First-principles data

rhombohedral TiFeCo$_3$Au (R3m) by TM (remark: doubtful: it includes the strain energy of another functional's geometry) => TiCo$_4$Au–TiFe$_4$Au mixing energy (F-43m endmembers as reference) -27.70 meV atom⁻¹